DFT results

hydroxylated α-Al$_2$O$_3$(0001) (15.3 bridging OH/nm²), band of the O-H stretch of hydrogen-bonded OH bonded to two Al (one mode per cell) at the reacting site before the step O-H* + O-HfCl3* → (O)2HfCl2* + HCl (earlier: HfCl4 binds at O-H and loses Cl as HCl), 1.4 nm² surface cell by rev-vdW-DF2 -> average bond length for the stretching mode 0.985 Å
La-doped Pca21 HfO$_2$ (La_Hf + V_O pair at a head-to-tail 90° DW, wall plane (011)), a twin that exchanges b and c, by the operation (a,c,b), charge +1, defect at (0, 0, 0) and (0.25, -0.25, -0.25) of the non-polar parent's cell, 3-fold O site, one defect per 74 Å² of wall by r2SCAN+rVV10 (remark: not checked against measurements; the periodic cell distorts the wall's potential step; the wall slides freely from some places; uncorrected for its images' field, which can attract the wall) -> E$_b$ to the domain wall (positive if attractive) 0.683 eV
AlF adlayer on the Mo(110) surface, supercell area of 1.12 nm² by r2SCAN+rVV10//rev-vdW-DF2 (remark: not checked against measurements) -> E$_{ads}$ per adsorbate at 0.9 nm⁻² (average, negative = bound) -3.03 eV, E$_{ads}$ per adsorbate at 7.1 nm⁻² (average, negative = bound) -3.57 eV, E$_{ads}$ per adsorbate at 10.7 nm⁻² (average, negative = bound) -3.59 eV, E$_{ads}$ per adsorbate at 14.3 nm⁻² (average, negative = bound) -3.39 eV
TiO$_2$(110) (rutile, clean surface), surface O atom (bonded to 2 Ti; level with the surface's top heavy atom; one of 6 alike) by r2SCAN ΔSCF on r2SCAN+rVV10 geometries -> O 1s CEBE (vs. vacuum, calibrated to one measured line) 535.33 eV, O 1s core-level shift with respect to the substrate line -0.72 eV, ΔBE_initial(O 1s) vs. substrate peak -0.78 eV, core-hole screening contribution to the O 1s BE shift relative to the substrate signal 0.06 eV